{"compound": "Mn6Ni16As7", "space_group": "Fm-3m", "method": "r²SCAN", "interband part of Im ε(ω) at a photon energy of 0.5 eV": 69, "interband part of Im ε(ω) at a photon energy of 0.75 eV": 59, "interband part of Im ε(ω) at a photon energy of 1 eV": 44, "interband part of Im ε(ω) at a photon energy of 1.25 eV": 35, "interband part of Im ε(ω) at a photon energy of 1.5 eV": 24, "interband part of Im ε(ω) at a photon energy of 2 eV": 16}
{"compound": "ScSnH (scandium tin hydride)", "space_group": "P-6m2, no. 187", "method": "r²SCAN", "interband part of Im ε(ω) at a photon energy of 3 eV": 19, "interband part of Im ε(ω) at a photon energy of 5 eV": 9.8}